Simulation summary

- hydroxylated α-Al2O3(0001), with 15.3 bridging OH per nm², reaction O-H* + O-Co(C5H5)* → (O)2Co* + CpH (later ligand exchange; following O-H* + CoCp2 → O-Co(C5H5)* + CpH; the grafted Co is bonded to one O and two OH of the surface), 1.37 nm² cell: r2SCAN+rVV10 (remark: its electronic state is in doubt; the initial surface has a lower form; the reference surface isn't in its lowest form; the surface rearranged as it relaxed) zero-point correction to the reaction energy (to the separated products) -0.05 eV
- (110) surface of tungsten carrying 0.9 F per nm² on the terrace, etch step *WO2 + *F → WO2F(g) (the W is an adatom, and takes F from the terrace), 1.13 nm² cell: r2SCAN+rVV10 (remark: the open-shell product is less sure) zero-point correction to the reaction energy (to the separated products) -0.03 eV
- bare AlN(10-10), etch step SOCl2(g) → Cl (on 1 Al) + SOCl (on 1 Al and 1 N) (SOCl2 breaking its S-Cl bond), 0.93 nm² cell: r2SCAN+rVV10 zero-point correction to the reaction energy (from the separated reactants to the product) 0.03 eV
- Si(111), with one H on each top Si atom, etch step (*Si)3SiH + Cl2(g) → (*Si)2SiHCl + *SiCl (Cl2 breaking the Si-Si back bond), 1.15 nm² cell: r2SCAN+rVV10 (remark: a ligand bridges two atoms, which the equation doesn't show; other bonds change too) zero-point correction to the reaction energy (from the separated reactants to the product) 0.04 eV
- (100)-oriented Si₀.₅Ge₀.₅ with a 2×1 surface whose dimer atoms each carry one Cl, etch step (*Si)GeCl3 → *SiCl + GeCl2(g) (GeCl2 leaving; once the site has reacted with 2 HCl), at the Ge that starts bonded to Cl at 2.15, Cl at 2.16, Cl at 2.16 and Si at 2.45 Å, whose 2.16 Å bond breaks, whose 2.45 Å bond breaks, 1.22 nm² cell: r2SCAN+rVV10 (remark: includes the strain of a crowded layer; may include the relief of strain in an etched pit; one random arrangement of the alloy) zero-point correction to the reaction energy (to the separated products) -0.04 eV
- otherwise clean silicon (001) surface with 2×1 periodicity and a single carbon atom immediately below the reaction site, reaction SiH2Cl* → SiHCl* + H* (decomposition of an adsorbed fragment; the group's H moves to a surface Si atom that is three or more bonds from its site, and its Si atom bonds to a surface Si atom that is two bonds from its site) at the two atoms of one dimer (Si-SiH2Cl and Si-Cl), 2.36 nm² cell: r2SCAN+rVV10 (remark: other bonds change too) zero-point correction to the reaction energy 0.01 eV
- a-SnO₂, reaction Sn-O + HF → Sn-F + H-O of one molecule with one Sn-O bond, at one 2.02 Å bond picked as typical, with the attacked Sn bonded to 6 O, and the leaving O to 3 Sn at angles of 123° and 139° to the bond: r2SCAN+rVV10 (remark: a learned potential made the glass; other bonds change too; the molecule splits at another bond first; the attacked bond doesn't fully break) zero-point correction to the reaction energy (from the free gas and the empty glass) 0.12 eV
- crystalline SiO₂ in the α-cristobalite form, (101) face, with 4.9 F atoms/nm², ligand transfer F* + Hacac → acac* + HF, which hands acac to a top Si atom (originally bonded to 3 O and 1 F), 1.63 nm² cell: r2SCAN+rVV10 (remark: the product has a lower form) zero-point correction to the reaction energy (from the separated reactants to the separated products) -0.07 eV
- a-Si₂N₂O, reaction Si-O + NH3 → Si-NH2 + H-O of one molecule with one Si-O bond, at one 1.64 Å bond picked as typical, with the attacked Si bonded to 1 O and 3 N, and the leaving O to 2 Si at an angle of 114° to the bond: r2SCAN+rVV10 (remark: a learned potential made the glass; other bonds change too; the attacked bond doesn't fully break) zero-point correction to the reaction energy (from the free gas and the empty glass) 0.14 eV
- bare Mo(110), reaction MoF6 → MoF5* + F* (dissociative adsorption), 1.12 nm² cell: r2SCAN+rVV10 (remark: a structure isn't fully relaxed; other bonds change too) zero-point correction to the reaction energy (from the separated reactants to the product) -0.04 eV
- tetragonal SrTiO₃(001) (clean, TiO₂-terminated), etch step COF2(g) → COF (on 1 O and 1 Ti) + F (on 1 Ti) (COF2 breaking its C-F bond), 1.21 nm² cell: r2SCAN+rVV10 zero-point correction to the reaction energy (from the separated reactants to the product) 0.08 eV
- amorphous HfO₂ with 6.7 OH/nm², reaction O-H* + O-Hf(C5H5)(NMe2)2* → (O)2Hf(C5H5)(NMe2)* + HNMe2 (later ligand exchange; following O-H* + HfCp(NMe2)3 → O-Hf(C5H5)(NMe2)2* + HNMe2; the grafted Hf is bonded to one O and one OH of the surface), 1.19 nm² cell: r2SCAN+rVV10 (remark: one patch of a glass that a learned potential made) zero-point correction to the reaction energy (to the separated products) 0.00 eV
- clean GaN(101̄0) surface, reaction Ga(CH3)3(g) → Ga(CH3)2* + CH3* (dissociative adsorption; Ga(CH3)2 goes to the N atom and CH3 to the Al atom) at two bonded surface atoms (bare Al and bare N), 1.32 nm² cell: r2SCAN+rVV10 zero-point correction to the reaction energy (from the separated reactants to the product) 0.05 eV
- ZrO₂(1̄11) (monoclinic phase, bare surface), etch step (*F)3(*O)2(*OH)ZrF → the surface without it + ZrF4(g) (ZrF4 leaving; once the site has reacted with 4 HF), 1.33 nm² cell: r2SCAN+rVV10 zero-point correction to the reaction energy (to the separated products) -0.04 eV
- H-passivated GaN(0001), reaction Ga(CH3)3(g) + H* → Ga(CH3)2* + CH4(g) (exchange with a surface group; the molecule's C atom bonds to the surface group's H atom, and the rest of the molecule stays on the surface) at a surface Ga atom, H on three top atoms in four, 1.05 nm² cell: r2SCAN+rVV10 (remark: other bonds change too; the product isn't quite the equation's) zero-point correction to the reaction energy (from the separated reactants to the separated products) 0.09 eV
- pristine Al(111) surface, reaction MoOCl4 → MoOCl3* + Cl* (dissociative adsorption), 1.10 nm² cell: r2SCAN+rVV10 zero-point correction to the reaction energy (from the separated reactants to the product) -0.01 eV
- (111) surface of iridium carrying 1.0 O per nm² on the terrace, etch step *IrO + *O → IrO2(g) (the Ir is an adatom, and takes O from the terrace), 1.02 nm² cell: r2SCAN+rVV10 (remark: the open-shell product is less sure) zero-point correction to the reaction energy (to the separated products) -0.04 eV
- Rh(111) with 1.0 Cl per nm² on its terrace, etch step *RhCl2 + *Cl → RhCl3(g) (the Rh is an adatom, and takes Cl from the terrace), 0.99 nm² cell: r2SCAN+rVV10 (remark: r2SCAN+rVV10's magnetism here may be an artefact; the open-shell product is less sure) zero-point correction to the reaction energy (to the separated products) -0.03 eV
- silicon-rich a-SiN:H ([H] = 13 at.%, cell composition Si₅₂N₅₆H₁₆), reaction Si-Si + HF → Si-F + H-Si of one molecule with one Si-Si bond, at one 2.34 Å bond picked as typical, with the attacked Si bonded to 3 N and 1 Si, and the leaving Si to 3 N and 1 Si at angles of 94°, 101° and 129° to the bond: r2SCAN+rVV10 (remark: the glass is a bond-switching model; other bonds change too) zero-point correction to the reaction energy (from the free gas and the empty glass) 0.09 eV
- pristine Ru(0001) surface, reaction RuO4 → RuO3* + O* (dissociative adsorption), 1.01 nm² cell: r2SCAN+rVV10 (remark: a further reaction gives a lower product) zero-point correction to the reaction energy (from the separated reactants to the product) -0.02 eV
- Cl-covered RuAl(110) (4.0 Cl/nm² on the terrace), etch step *AlCl + *Cl → AlCl2(g) (the Al is an adatom, and takes Cl from the terrace), 1.00 nm² cell: r2SCAN+rVV10 (remark: r2SCAN+rVV10's magnetism here may be an artefact; the open-shell product is less sure) zero-point correction to the reaction energy (to the separated products) -0.05 eV
- WO₃(001) (monoclinic phase, bare surface), ligand transfer O* + SOCl2 → O-SOCl* + Cl*, which hands Cl to a top W atom (originally bonded to 5 O), 1.08 nm² cell: r2SCAN+rVV10 (remark: other bonds change too) zero-point correction to the reaction energy (from the separated reactants to the product) 0.05 eV
- hexagonal wurtzite ZnO(0001) surface hydroxylated with 5.6 bridge-bonded OH per nm², reaction O-H* + ZrCl4 → O-ZrCl3* + HCl (first ligand exchange), 1.08 nm² cell: r2SCAN+rVV10 (remark: the polar slab has an unscreened field) zero-point correction to the reaction energy (from the separated reactants to the separated products) -0.08 eV
- amorphous InGaZnO₄ at zero adsorbate coverage, etch step (*F)2(*O)2(*OH)Zn → the surface without it + ZnF2(g) (ZnF2 leaving; once the site has reacted with 2 HF), 1.16 nm² cell: r2SCAN+rVV10 (remark: one patch of a glass that a learned potential made; other bonds change too) zero-point correction to the reaction energy (to the separated products) -0.03 eV